Al3Pt2 (space group P-3m1), Sn_{Al} center (11-fold site), 1/27 substitution / DFT-PBEsol / density of states N(E) averaged over approximately EF ± 0.4 eV: 0.183 states/eV per atom
GaPt7Ca2Si3 (space group I-4m2), As_{Si} center (5-fold site), 1/6 substitution / DFT-HSE06 / density of states N(E) averaged over approximately EF ± 0.4 eV: 0.249 states/eV per atom
YPd3Al2 (space group P63/mmc), neutral Pd vacancy (4-fold site), 36-atom cell / DFT-HSE06 / density of states N(E) averaged over approximately EF ± 0.4 eV: 0.380 states/eV per atom
Y4Au3Al (space group Pmm2), In substituting for Au (site 1 of 3), 1 in 12 / MS-B86bl / density of states N(E) averaged over approximately EF ± 0.4 eV: 0.802 states/eV per atom
Hf3ZrO (space group P1), P substituting for O (next to 5 Hf and 1 Zr), 1 in 6 / GAM / density of states N(E) averaged over approximately EF ± 0.4 eV: 0.657 states/eV per atom
Mn11Si5 (space group Pm-3m) / MS-B86bl / density of states N(E) averaged over approximately EF ± 0.4 eV: 0.641 states/eV per atom / electron spin polarization in an energy window around EF: -51.35 % / maximum spin magnetic moment on a single atom: 1.568 μ_B
Cu13Au3 (space group Amm2), neutral B_{i} center, cell size N_atoms = 32 / DFT-HSE06 / density of states N(E) averaged over approximately EF ± 0.4 eV: 0.220 states/eV per atom
Al5Co4Ir (space group Cmmm) / DFT (LDA) / density of states N(E) averaged over approximately EF ± 0.4 eV: 0.461 states/eV per atom
MoTaN (space group P4/nmm), As_{N} center, with 25% arsenic / AM05 / density of states N(E) averaged over approximately EF ± 0.4 eV: 0.430 states/eV per atom
Zr3Ru4Ga (space group R-3m), Si substituting for Ga, 1 in 4 / rev-vdW-DF2 / density of states N(E) averaged over approximately EF ± 0.4 eV: 0.362 states/eV per atom
Cu2Sb-type MnAlGe (space group P4/nmm), Zn substituting for Ge, 1 in 8 / r2SCAN+rVV10 / density of states N(E) averaged over approximately EF ± 0.4 eV: 0.333 states/eV per atom / electron spin polarization in an energy window around EF: 7.79 % / net spin magnetic moment per cell: 17.38 μ_B / maximum spin magnetic moment on a single atom: 2.439 μ_B
WTiN2 (space group P3m1) / rev-vdW-DF2 / density of states N(E) averaged over approximately EF ± 0.4 eV: 0.578 states/eV per atom
InPd2RuMg3Ge2 (space group Amm2) / DFT-r2SCAN / density of states N(E) averaged over approximately EF ± 0.4 eV: 0.384 states/eV per atom / Voigt–Reuss–Hill shear modulus: 38.71 GPa / VRH Young's modulus: 103.5 GPa / energy of mixing ΔE_mix (reference states: Mg3RuPd2Ge3 and Mg3RuPd2In3, both in space group P-62m): -5.162 meV per atom / ν (Hill average): 0.336 / polycrystalline P-wave velocity: 4.705 km s⁻¹
PtNi6Ge4 (space group P3m1) / DFT-r2SCAN / density of states N(E) averaged over approximately EF ± 0.4 eV: 0.557 states/eV per atom
β-WP2, Mn_{W} center, 1/12 substitution / DFT-HSE06 / density of states N(E) averaged over approximately EF ± 0.4 eV: 0.123 states/eV per atom / electron spin polarization in an energy window around EF: -8.83 % / net spin magnetic moment per cell: 1.153 μ_B / maximum spin magnetic moment on a single atom: 2.100 μ_B
GaAg2GeTe4 (space group I-4), neutral Ge_{Ag} center (site 1 of 2), cell size N_atoms = 32 / DFT-r2SCAN / density of states N(E) averaged over approximately EF ± 0.4 eV: 0.322 states/eV per atom
RuTiSr2O6 (space group Fm-3m), K_{Sr} center, 1/8 substitution / DFT-PBEsol / density of states N(E) averaged over approximately EF ± 0.4 eV: 0.308 states/eV per atom / electron spin polarization in an energy window around EF: -23.53 % / net spin magnetic moment per cell: 8.25 μ_B / maximum spin magnetic moment on a single atom: 1.157 μ_B
LaYSbBi (space group R3m), As substituting for Sb, 1 in 7 / WC / density of states N(E) averaged over approximately EF ± 0.4 eV: 0.200 states/eV per atom
Ru2B3 (space group P6_3/mmc), Cl_{B} center (6-fold site), 1/24 substitution / HISS / density of states N(E) averaged over approximately EF ± 0.4 eV: 0.180 states/eV per atom
MoVSi2Ge2 (space group Aem2) / DFT-HSE06 / density of states N(E) averaged over approximately EF ± 0.4 eV: 0.275 states/eV per atom / Voigt–Reuss–Hill shear modulus: 146.6 GPa / VRH Young's modulus: 350.1 GPa / maximum zone-centre phonon frequency ω_max of the modelled cell: 370.1 cm-1 / energy of mixing ΔE_mix (reference states: VMoGe4 and VMoSi4, both in space group Cmme): 27.20 meV per atom / ν (Hill average): 0.194
B2 NiAl (space group Pm-3m) / DFT (LDA) / density of states N(E) averaged over approximately EF ± 0.4 eV: 0.416 states/eV per atom
Ir5Cr (space group Amm2), neutral Cr_{Ir} center (site 1 of 5), cell size N_atoms = 36 / DFT-r2SCAN / density of states N(E) averaged over approximately EF ± 0.4 eV: 0.859 states/eV per atom
WNbTe4 (space group P-3m1), In_{W} center, 1/6 substitution / DFT-HSE06 / density of states N(E) averaged over approximately EF ± 0.4 eV: 0.527 states/eV per atom
Zr4PtSi (space group P4/mcc), neutral Pt-on-Zr antisite, 24-atom cell / GAM / density of states N(E) averaged over approximately EF ± 0.4 eV: 0.907 states/eV per atom
Al2Zn2Ca (space group I4/mmm) / SG4 / density of states N(E) averaged over approximately EF ± 0.4 eV: 0.339 states/eV per atom
AlMoNb2C2 (space group P3m1), neutral V_{Al} center (next to 6 Al, 3 Mo and 3 Nb), cell size N_atoms = 48 / DFT-PBEsol / density of states N(E) averaged over approximately EF ± 0.4 eV: 0.435 states/eV per atom
A15 AlMo3 (space group Pm-3n), Sn_{Mo} center, 1/24 substitution / HSEsol / density of states N(E) averaged over approximately EF ± 0.4 eV: 0.376 states/eV per atom
ReFe18Ge17 (space group P-62m) / MS-B86bl / density of states N(E) averaged over approximately EF ± 0.4 eV: 0.679 states/eV per atom / electron spin polarization in an energy window around EF: -23.90 % / maximum spin magnetic moment on a single atom: 1.741 μ_B
Ru2MoZr3Si3 (space group Amm2) / DFT-r2SCAN / density of states N(E) averaged over approximately EF ± 0.4 eV: 0.342 states/eV per atom
SnV2ZrSe8 (space group P2/m) / rVV10 / density of states N(E) averaged over approximately EF ± 0.4 eV: 0.626 states/eV per atom / electron spin polarization in an energy window around EF: 59.10 % / maximum spin magnetic moment on a single atom: 1.295 μ_B
Ti2Ni-type RhHf2, Zr_{Hf} center (6-fold site), 1/16 substitution / DFT-r2SCAN / density of states N(E) averaged over approximately EF ± 0.4 eV: 0.798 states/eV per atom
WTa3Se8, neutral V_{Se} center (site 3 of 4) in a sheet, cell size N_atoms = 36 / r2SCAN+SOC / density of states N(E) averaged over approximately EF ± 0.4 eV: 0.391 states/eV per atom